Formula & Case & Method & Remark & O 1s BE (vs. E_vac of the adsorbate-free surface, one-point calibration to experiment) [eV] & O 1s binding energy shift relative to the substrate peak [eV] \\
\hline
α-cristobalite SiO2(101) with 4.9 single silanols per nm² & surface O atom (bonded to H and Si, and to P of the adsorbate; donating an H bond to O; level with the adsorbate-free surface's top heavy atom) beside intact adsorbed PF5, coverage 0.61 per nm² & HSE06 ΔSCF on r²SCAN+rVV10 geometries & its lab check passed, but had no case like this; at best metastable, as a reacted form is lower & 539.88 & 1.93 \\